Task: estimate the PBEsol ΔSCF on r²SCAN+rVV10 geometries result for a B atom (in B2H5; bonded to 3 H and B, and to O of the surface) of reacted B2H6 (split into B2H5 (on O) and H (on Ga)) on am-InGaZnO4 with a surface OH concentration of 6.9 per nm² (adsorption density 0.86 nm⁻²) (remark: not checked against measurements; one small patch, and a learned potential made the glass; the surface is metastable, as it has a lower form; other products may be lower).
Answer: B 1s binding energy minus that of B bonded to 4 H and B in gaseous B2H6 -0.37 eV

Task: estimate the transition-state theory on r²SCAN-D4//PBE0-D3(BJ) result for the gas-phase reaction AlH2(NEtMe) → AlH2(NHMe) + C2H4 (remark: not checked against measurements).
Answer: log10[k∞(200 °C)/s⁻¹] -19.9, log10[k∞(300 °C)/s⁻¹] -14.1 and log10[k∞(400 °C)/s⁻¹] -9.9

Q: What does rev-vdW-DF2//r²SCAN+rVV10 give for the reaction Zn* + 2 F* + 2 H2O(g) → Zn vacancy + Zn(OH)2(g) + 2 HF(g) at a top Zn atom (originally bonded to 4 F and 1 O) on fluorine-passivated wurtzite ZnO(10-10) with 11.9 fluorine atoms per nm² (cell area 1.34 nm²) (remark: r2SCAN+rVV10 missed its lab check on which materials etch; the surface is metastable, as it has a lower form)?
A: The overall reaction energy per atom removed is 2.78 eV.

Task: estimate the RPBE//rev-vdW-DF2 result for the elementary step CH3C(CH2)(O)C(CH)CH2* + O* → CH3C(CH)(O)C(CH)CH2* + OH* on Ru(10-11).
Answer: activation barrier from reactants adsorbed at infinite separation 1.59 eV

Task: estimate the TASK result for an O vacancy with added H near the interface of amorphous HfO2 on amorphous SiO2 (0.3 Å into the amorphous HfO2 from interface 1) (remark: one site in one model; a metastable level in HSE06; the same calculation in HSE06 missed its lab check).
Answer: Fermi level above the amorphous HfO2 VBM at which charge states +1 and 0 have equal formation energy 4.27 eV

Task: estimate the r²SCAN result for V_OH defect (one H inside an O vacancy) in a-In-Ga-Zn-O with In:Ga:Zn = 1:2:1 (charge: -1, H–Zn bond: 1.73 Å, H–In bond: 1.97 Å, nearest O to H: 2.78 Å) (remark: a learned potential made the glass; this method's wavenumbers just missed their lab check).
Answer: highest harmonic vibrational frequency of H 1366 cm^-1 and net charge on H by Bader partitioning -0.48 e

Q: What does r²SCAN+rVV10 give for a 2-atom Ti cluster on bare TiN(111), ending in Ti (most stable structure located, not reacted with the substrate) (remark: this method missed its lab check; the program warned about an electronic state; the slab's magnetism may be an artefact)?
A: The energy per atom to break the cluster up completely into isolated adatoms on the surface is -0.08 eV, the single-atom removal energy, referenced to an isolated adatom on the surface is -0.16 eV, the E_f/atom, referenced to the bulk metal is 0.54 eV and the mean adsorption energy per atom relative to free atoms (positive = exothermic) is 4.34 eV.

Q: What does a mean-field microkinetic model on RPBE//rev-vdW-DF2 (worse than guessing on published processes) give for thermal atomic layer deposition of rhodium on Rh(211) from (1,3-butadiene)(cyclopentadienyl)rhodium with CH3OH as the co-reactant (doses: 10 Pa for 2 s then 100 Pa for 10 s, with 5 s purges) (remark: this model missed its lab check; every site acts as a step edge in the model; the precursor already loosens a ligand as it lands; the model has no sink for the precursor's carbon, so any that stays limits growth; no growth of Rh, with solid C favoured; that may be false, as this functional puts deposition too far uphill)?
A: The net growth per cycle of rhodium at a deposition temperature of 100 °C is 0.00 atoms/nm², the net growth per cycle of rhodium at a deposition temperature of 200 °C is 0.00 atoms/nm², the net growth per cycle of rhodium at a deposition temperature of 300 °C is 0.00 atoms/nm² and the net growth per cycle of rhodium at a deposition temperature of 400 °C is 0.00 atoms/nm².